Calculated properties

ScTi4N5 [Immm] by linear response in r2SCAN => electron-phonon coupling constant 0.68
LuGaO3 [No. 185] by r²SCAN => density 8.17 g/cm³, energy relative to competing phases 14 meV/atom, crystal binding energy relative to isolated atoms 6.08 eV/atom [measured: LuGaO3 (phase not stated): density 8.8 g/cm³]
V3Zn [No. 223] by Meep, on r2SCAN => wire-grid polarizer extinction ratio at 248 nm 26.1 dB, transmission of the wire grid at 248 nm 53 %
ScNiGe [Pnma] by r²SCAN => mean atomic volume 15.4 Å³/atom
Ag2MgGeO4 [No. 82] by r²SCAN => mean sound velocity (Debye average) 1.61 km/s, maximum speed of sound in any direction 5.15 km/s, minimum acoustic velocity v_min over all propagation directions 1.01 km/s, Z_ac (polycrystalline) 26.1 MRayl, Cahill–Watson–Pohl κ_L,min at T = 300 K 0.67 W/m·K
SrMg2Sb2 [P-3m1] by r²SCAN => formation energy -0.94 eV/atom
Mg2Pd3Au(151) surface [No. 65] by r²SCAN => surface energy γ 1.41 J m⁻²
Rb3SbSe4(120) surface [No. 62] by r2SCAN+rVV10 (remark: perhaps lowered by a distortion) => surface energy γ 0.32 J m⁻²
ZrTiC [Imma] by r²SCAN => elastic shear modulus 76 GPa, tensile modulus 192 GPa
NiAs-type ScTe [No. 194] by LDA => dimensionless spin-fluctuation-mediated repulsion μₛ 0.20
zinc-blende ZnPo by r²SCAN => formation energy -0.30 eV/atom
CaZnOS [No. 186] by r²SCAN => mean atomic volume 17.2 Å³/atom